Calculated properties

DFT-HSE06 predicts that monoclinic (P21/c) Hf0.5Zr0.5O2 with N on 1.56% of the anion sites and F on 1.56% of the anion sites (stress-free, one quasi-random Hf16Zr16O62NF cell) (remark: not checked against measurements) has an average ion-clamped dielectric constant ε∞ of 4.40.
DFT (LDA) predicts that La/Nb co-doped tetragonal ZrO2 (P42/nmc) with 6.25% La and 6.25% Nb on the cation sites (clamped to the polar phase's (001) plane at -2% biaxial strain, in its own lowest orientation, one quasi-random Zr28La2Nb2O64 cell) (remark: not checked against measurements) has an average ion-clamped dielectric constant ε∞ of 5.63.